First-principles data

Task: estimate the HSE result for the (110) surface of MnNi₂Zn (Fm-3m, No. 225) (8.0 Å thick film) (remark: doubtful).
Answer: spin polarization near the Fermi level -8.98 %

Task: estimate the r²SCAN result for a neutral Pd-on-Sn antisite in Pd4Sn (Fdd2) (30-atom cell).
Answer: mean density of states in a window of roughly ±0.4 eV centred on EF 0.718 states/eV per atom